{"formula": "the sixth transition state in the aqueous cleavage of the Si-N bond of Si(NH2)2F-NHSiH3 (a cluster model of silicon nitride) by HF2⁻", "case": "1 further explicit water, etchant at 1 mol/L, associative path; at this point: Si-N breaks", "xc": "ωB97M-V/SMD//B3LYP-D4", "Si-N Wiberg bond order (bond to the leaving group)": 0.16, "intrinsic atomic orbital charge on the central Si [e]": 1.88, "intrinsic atomic orbital charge on the leaving N [e]": -0.98}
{"formula": "low-density amorphous InGaZnO4 (5.53 g/cm³)", "case": "Zn atom (neighbours O at 1.90, 1.96, 1.98 and 2.05 Å; nearest metal Zn at 3.07 Å; 2.46 Å from the defect) at interstitial H (charge +1; as a hydroxyl; nearest metals Zn at 2.5 Å, Zn at 2.5 Å, In at 2.8 Å, Zn at 3.4 Å and In at 3.5 Å)", "xc": "HSE06 ΔSCF on r²SCAN geometries", "remark": "not checked against measurements; a learned potential made the glass; without the cell's charged background, about 0.2 eV higher per unit of positive charge", "core-level Zn 2p binding-energy shift (relative to its element's mean in the defect-free film) [eV]": 0.09}
{"formula": "initially clean Cu(111) after adsorption of 4.6 F atoms per nm²", "case": "periodic surface cell, 0.66 nm² in area", "xc": "RPBE//r²SCAN+rVV10", "remark": "r2SCAN+rVV10 missed its lab check on level shifts", "work function [eV]": 5.37, "change in work function from the unmodified surface [eV]": 0.70}
{"formula": "a-TiO2 (4.1 OH/nm²)", "case": "reaction Ru(EtCp)(NC4H4) → RuC11H13N(H)* (in which the surface's O-H bond parts, with what it took from the surface in brackets; Ru(EtCp)(NC4H4) = (ethylcyclopentadienyl)(pyrrolyl)ruthenium), 1.46 nm² surface unit cell, gas-phase pressure of 10 Pa", "xc": "transition-state theory on optB88-vdW//r²SCAN+rVV10", "remark": "r2SCAN+rVV10 missed its lab check on sticking probabilities; no saddle was found; one patch of a glass that a learned potential made; the product can fall back, so it assumes a further step that takes 1 s", "log10 of the net rate per site in s⁻¹, ignoring competing reactions (150 °C)": 1.5, "log10 of the net rate per site in s⁻¹, ignoring competing reactions (250 °C)": 1.2, "log10 of the net rate per site in s⁻¹, ignoring competing reactions (350 °C)": 0.1, "log10 of the net rate per site in s⁻¹, ignoring competing reactions (450 °C)": -1.9}
{"formula": "AlHMe2 adsorbed on fluorinated α-Al2O3(0001), with 15.3 bridging F per nm²", "case": "undissociated, 0.73 molecules/nm²", "xc": "r²SCAN+rVV10", "remark": "not checked against measurements; counts from the monomer, though the vapour can be largely dimers", "adsorption energy (negative if bound) [eV]": -0.39}
{"formula": "gas-phase fragmentation of the AlF(OH)⁻ anion to F⁻ and neutral Al(OH)", "xc": "ωB97M-V//ωB97X-D3(BJ)", "remark": "not checked against measurements", "dissociation energy at 0 K [eV]": 2.83}
{"formula": "Pt(111)/wz-Al0.67Sc0.33N(0001)/Pt(111) heterostructure under short-circuit conditions", "case": "8 cation planes thick, ordered alloy with zigzag chains of the rarer cation, fcc Pt strained to fit the film, abrupt single-domain model, with Si in place of all the outermost cations at its top interface, polarized toward the top interface, planes counted from the interface that the polarization points away from", "xc": "r²SCAN+rVV10", "remark": "not checked against measurements; an electrode reconstructed", "density of states at the Fermi level in cation plane 1 [per eV per cation]": 0.022, "density of states at the Fermi level in cation plane 2 [per eV per cation]": 0.0037, "density of states at the Fermi level in cation plane 3 [per eV per cation]": 0.00040, "density of states at the Fermi level in cation plane 4 [per eV per cation]": 9.1e-05, "density of states at the Fermi level in cation plane 5 [per eV per cation]": 9.2e-05, "density of states at the Fermi level in cation plane 6 [per eV per cation]": 0.00054}
{"formula": "free-standing cubic (P-43m) HfO2(111) slab with 5 cation layers", "case": "at +3% biaxial strain, bare, held to its symmetry", "xc": "r²SCAN+rVV10", "remark": "not checked against measurements; keeps its phase only while its symmetry is held", "mean cation Bader charge in cation layer 1 (counted from the polarization's positive face) [e]": 2.66, "mean cation Bader charge in cation layer 2 (counted from the polarization's positive face) [e]": 2.68, "mean cation Bader charge in cation layer 3 (counted from the polarization's positive face) [e]": 2.68, "mean cation Bader charge in cation layer 4 (counted from the polarization's positive face) [e]": 2.68, "mean cation Bader charge in cation layer 5 (counted from the polarization's positive face) [e]": 2.66}
{"formula": "O⁺ elimination from SiOCl(OH)⁺ in vacuum to yield SiCl(OH)", "xc": "ωB97M-V//ωB97X-D3(BJ)", "remark": "not checked against measurements", "dissociation energy at 0 K [eV]": 8.72}
{"formula": "gaseous Ti(OMe)4(OH2)", "case": "name: aquatetramethoxotitanium", "xc": "ωB97X-D3(BJ)", "Hirshfeld charge on the Ti atom [e]": 0.61, "least positive Hirshfeld charge on one methoxo ligand [e]": -0.21, "most positive Hirshfeld charge on one methoxo ligand [e]": -0.15, "Hirshfeld charge on the aqua ligand [e]": 0.13}
{"formula": "4H-silicon carbide", "sg": "P63mc, no. 186", "case": "complex of substitutional P on the C site and interstitial O (P_C–O_i), 4H polytype, charge -1, on the C site with 4 Si at 1.89 Å, atom: Si with 1 O at 1.65 Å, 3 C at 1.91 to 1.92 Å and 1 P at 2.19 Å, 1.6 Å from the defect", "xc": "r²SCAN ΔSCF", "remark": "such values missed their lab check; the frozen core may make Si's shifts 10 to 20% too large", "core-level Si 2p binding-energy shift (relative to the same site in the perfect crystal) [eV]": -0.77, "core-level Si 2p binding-energy shift (relative to the mean over Si's sites in the perfect crystal) [eV]": -0.75, "initial-state part of the Si 2p shift (relative to the same site in the perfect crystal) [eV]": -0.75, "final-state (screening) part of the Si 2p shift (relative to the same site in the perfect crystal) [eV]": -0.02}
{"formula": "amorphous In-Ga-Zn-O (In:Ga:Zn = 1:1:4)", "case": "O atom (bonded to 1 In, 1 Ga and 2 Zn at 1.89 to 2.38 Å), quenched, defect-free, sample ID 3", "xc": "LAK on r²SCAN geometries", "remark": "such values missed their lab check; a learned potential made the glass", "quadrupole coupling C_Q of ¹⁷O [MHz]": 2.75}
{"formula": "SrMg", "sg": "Pm-3m", "case": "r2SCAN structure", "xc": "HSE06 hybrid DFT", "product ρλ of resistivity and mean free path (constant mean free path) [×10⁻¹⁶ Ω m²]": 14.1}
{"formula": "carbon-bridged OSG (SiCOH) with bridging CH2:O = 1:3 (model Si32C16O48H32)", "case": "one CH4 molecule, static structure, most stable location in one simulation box, center-to-nearest-atom distance in undisturbed glass: 2.5 Å, shortest H···H contact: 2.32 Å", "xc": "r²SCAN+rVV10", "remark": "the glass is a bond-switching model", "harmonic wavenumber of the guest with the glass held still (7th highest mode) [cm-1]": 1310, "harmonic wavenumber of the guest with the glass held still (8th highest mode) [cm-1]": 1310, "harmonic wavenumber of the guest with the glass held still (9th highest mode) [cm-1]": 1300, "harmonic wavenumber of the guest with the glass held still (10th highest mode) [cm-1]": 230, "harmonic wavenumber of the guest with the glass held still (11th highest mode) [cm-1]": 210, "harmonic wavenumber of the guest with the glass held still (12th highest mode) [cm-1]": 160}
{"formula": "hydrogen-passivated silicon (111) surface", "case": "reaction AsH3(g) + H* → AsH2* + H2(g) (exchange with a surface group; the two bonds swap partners) at a surface Si atom, simulation box cross-sectional area: 1.15 nm2", "xc": "RPBE//r²SCAN+rVV10", "remark": "not checked against measurements", "activation barrier (from the adsorbed state) [eV]": 2.08, "transition-state energy (relative to the separated reactants) [eV]": 2.15, "reverse barrier (from the adsorbed products) [eV]": 2.27, "overall barrier (largest rise from any state to a later one, desorption included) [eV]": 2.15}
{"formula": "antipolar orthorhombic (Pbca) ZrO2 with uncompensated vacancies on 4.69% of the O sites", "case": "stress-free, Zr32O61 cell", "xc": "r2SCAN meta-GGA", "remark": "not checked against measurements", "energy relative to the polar Pca21 phase [meV per formula unit]": -14.3}
{"formula": "cubic yttrium oxide", "sg": "Ia-3, no. 206", "case": "O self-interstitial (O_i), charge -1, spin 1/2, about C1 symmetry, nucleus: Y with 7 O at 2.25 to 2.46 Å, 2.46 Å from the atom with the most spin", "xc": "r²SCAN on HSE06 geometries", "remark": "this charge is never the stable one; the isotropic part lacks core polarization", "isotropic ⁸⁹Y hyperfine coupling a [MHz]": 0.41, "axial ⁸⁹Y hyperfine coupling b (A∥ = a + 2b) [MHz]": -1.57}
{"formula": "ruthenium", "sg": "P63/mmc, no. 194", "case": "freestanding nanowire (growth direction [2-1-10], diameter 0.94 nm), periodic cell containing 14 atoms", "xc": "r2SCAN meta-GGA", "share of the bulk's bonds lost in the ideal cut (bonds of up to 3.17 Å) [%]": 25, "share of undercoordinated atoms in the ideal cut [%]": 71}
{"formula": "beta-silicon nitride", "case": "Si self-interstitial (Si_i), charge +3, spin 1/2, about Cs symmetry, nucleus: N with 4 Si at 1.81 to 1.90 Å, 4.07 Å from the atom with the most spin", "xc": "r²SCAN on HSE06 geometries", "quadrupole coupling eQVzz/h of ¹⁴N [MHz]": -0.68, "net spin on the atom (in its Voronoi cell) [electrons]": 0.004}
{"formula": "Y-doped polar orthorhombic Hf0.5Zr0.5O2 (Pca2₁) with Y on 6.25% of cation sites and charge-compensating vacancies on 1.56% of O sites", "case": "(111) film under 0% biaxial strain, one quasirandom Hf15Zr15Y2O63 supercell, lowest of the unconstrained polarization-reversal paths found, 32 f.u. reversed", "xc": "r2SCAN meta-GGA", "remark": "not checked against measurements", "switching barrier [meV per formula unit]": 41.4}
{"formula": "amorphous In-Ga-Zn-O (In:Ga:Zn = 5:1:3)", "case": "O atom (bonded to 2 In and 2 Zn; 3.61 Å from the defect) at interstitial H (charge +1; as a hydroxyl; nearest metals Zn at 2.6 Å, In at 2.8 Å, Zn at 2.8 Å, In at 2.9 Å and Ga at 3.0 Å)", "xc": "r2SCAN meta-GGA", "remark": "such values missed their lab check; a learned potential made the glass; includes a lasting rearrangement of the glass", "quadrupole coupling C_Q of ¹⁷O [MHz]": -2.66, "field-gradient asymmetry η": 0.82}
{"formula": "NH3_ads + I_ads → NH2_ads + HI_ads over IrSi(011) with Si termination (cell axes b < a < c)", "xc": "harmonic transition-state theory on RPBE//rev-vdW-DF2", "log10 of the forward rate constant in s⁻¹ (200 °C, per site at unit coverages)": -3.2, "log10 of the forward rate constant in s⁻¹ (300 °C, per site at unit coverages)": -0.3, "log10 of the forward rate constant in s⁻¹ (400 °C, per site at unit coverages)": 1.7, "log10 of the backward rate constant in s⁻¹ (300 °C, per site at unit coverages)": 10.3}
{"formula": "cyclo[CCH2CH2CHCHCH2CHCH]_ad + O_ad → cyclo[CCCH2CH2CHCHCH2CH]_ad + OH_ad on the (211) surface of Rh", "xc": "RPBE//rev-vdW-DF2", "remark": "not checked against measurements", "reaction energy (each species adsorbed separately) [eV]": -0.08}
{"formula": "gaseous MeCHO", "case": "name: acetaldehyde", "xc": "ωB97X-D3(BJ)", "Hirshfeld charge on the CH3 group [e]": 0.07, "Hirshfeld charge on the CH group [e]": 0.17, "Hirshfeld charge on the O atom [e]": -0.25}